Sc2HfN3 (scandium hafnium nitride) (Immm) by MACE-MPA-0 (machine-learned potential) -> ΔE_f -1.99 eV/atom
Rb2Sn2PSb (P3m1) by DFT (r2SCAN) -> ΔE_f -0.40 eV/atom
MgSiAsP (I2_12_12_1) by WC (remark: doubtful: it includes the strain energy of another functional's geometry) -> ΔE_f -0.36 eV/atom
Sr2CaS3 (strontium calcium sulfide) (P-3m1) by DFT (LDA) (remark: doubtful: it includes the strain energy of another functional's geometry) -> ΔE_f -2.30 eV/atom
MnPd5 (Cmmm) by MACE-MPA-0 (machine-learned potential) -> ΔE_f -0.18 eV/atom
ordered Ba0.5Ca0.5Te (P4/mmm) by DFT-PBEsol -> ΔE_f -1.64 eV/atom
Hg4Cu4As3P (I4mm) by hybrid DFT (HSE06) -> ΔE_f 0.11 eV/atom
V3NbN4 (vanadium niobium nitride) (Pmm2) by DFT (r2SCAN) -> ΔE_f -1.30 eV/atom
Ni2AuPb (P4/mmm) by SevenNet-0 (machine-learned potential) -> ΔE_f 0.15 eV/atom
intermetallic Ag2Au2Sn (Cm) by MACE-MPA-0 (machine-learned potential) -> ΔE_f -0.07 eV/atom
WMo2SSe5 (Cm) by r²SCAN+rVV10 -> ΔE_f -0.77 eV/atom
L12 PdCu3 (Pm-3m) by DFT (LDA) -> ΔE_f -0.09 eV/atom
intermetallic WAgGa (P4/nmm) by DFT (r2SCAN) -> ΔE_f 0.11 eV/atom
KNa2AuO2 (potassium sodium gold oxide) (Pnnm) by DFT-PBEsol -> ΔE_f -1.09 eV/atom
BaPdAlSi2 (barium palladium aluminum silicide) (I4mm) by DFT-PBEsol -> ΔE_f -0.54 eV/atom
LaGa2AlSb4 (lanthanum gallium aluminum antimonide) (C2/m) by DFT-PBEsol -> ΔE_f -0.20 eV/atom